Formula  Symmetry  Case  Functional  Remark  Result
ordered LaSe$_{1.75}$S$_{0.25}$  P1  start: HSE06  G₀W₀@HSE06 with spin-orbit coupling  -  calculated electronic band gap 0.93 eV
NiCd$_{2}$TeO$_{6}$  P2$_{1}$/c  -  r2SCAN+U  -  rigidity modulus 68 GPa; elastic modulus (E) 180 GPa
Pt$_{4}$Ba$_{3}$As$_{4}$  Immm  neutral barium vacancy, Ba-rich  r2SCAN meta-GGA  -  formation enthalpy 4.33 eV
KAg2SbS4  I-42m  (301) surface  r2SCAN+rVV10  perhaps lowered by a distortion  surface formation energy 0.38 J/m²